{"compound": "magnesium indium selenide", "space_group": "P-1", "method": "r2SCAN+rVV10", "mean Mg Bader volume [Å³]": 6.5, "mean In Bader volume [Å³]": 19.8, "mean Se Bader volume [Å³]": 36.2}
{"compound": "AgAuZn", "space_group": "Imm2", "method": "r2SCAN meta-GGA", "mean Ag Bader volume [Å³]": 16.8, "mean Au Bader volume [Å³]": 19.8, "mean Zn Bader volume [Å³]": 12.0}
{"compound": "PtAlO2", "space_group": "P63/mmc", "method": "r2SCAN meta-GGA", "mean Pt Bader volume [Å³]": 16.6, "mean Al Bader volume [Å³]": 3.1, "mean O Bader volume [Å³]": 10.9}
{"compound": "4H-niobium(IV) selenide", "space_group": "P-6m2", "method": "r2SCAN+rVV10", "mean Nb Bader volume [Å³]": 13.9, "mean Se Bader volume [Å³]": 26.6}
{"compound": "Ba3Sn2P4", "space_group": "P21/c", "method": "r2SCAN+rVV10", "mean Ba Bader volume [Å³]": 28.6, "mean Sn Bader volume [Å³]": 24.2, "mean P Bader volume [Å³]": 35.5}
{"compound": "Ta8Ir", "space_group": "I4/mmm", "method": "r2SCAN meta-GGA", "mean Ta Bader volume [Å³]": 16.9, "mean Ir Bader volume [Å³]": 22.0}
{"compound": "MgNiO2", "space_group": "P4/mmm", "method": "r2SCAN+U", "mean Mg Bader volume [Å³]": 4.4, "mean Ni Bader volume [Å³]": 8.5, "mean O Bader volume [Å³]": 11.9}
{"compound": "C6H15BrN3NaO3", "space_group": "P31c", "method": "r2SCAN+rVV10", "mean Na Bader volume [Å³]": 8.7, "mean C Bader volume [Å³]": 6.0, "mean O Bader volume [Å³]": 15.2, "mean N Bader volume [Å³]": 15.4, "mean H Bader volume [Å³]": 4.4, "mean Br Bader volume [Å³]": 36.7}
{"compound": "LiMn2(P2O7)2", "space_group": "P1", "method": "r2SCAN+U", "mean Li Bader volume [Å³]": 3.6, "mean Mn Bader volume [Å³]": 7.3, "mean P Bader volume [Å³]": 2.8, "mean O Bader volume [Å³]": 15.5}
{"compound": "CaPd2PtB", "space_group": "P4/mmm", "method": "r2SCAN meta-GGA", "mean Ca Bader volume [Å³]": 12.1, "mean Pd Bader volume [Å³]": 18.8, "mean Pt Bader volume [Å³]": 21.9, "mean B Bader volume [Å³]": 6.7}
{"compound": "C17H16N2", "space_group": "P-1", "method": "r2SCAN+rVV10", "mean C Bader volume [Å³]": 10.1, "mean H Bader volume [Å³]": 6.8, "mean N Bader volume [Å³]": 15.8}
{"compound": "LaSnSb", "space_group": "Cmcm", "method": "r2SCAN+rVV10", "mean La Bader volume [Å³]": 23.4, "mean Sn Bader volume [Å³]": 30.6, "mean Sb Bader volume [Å³]": 33.2}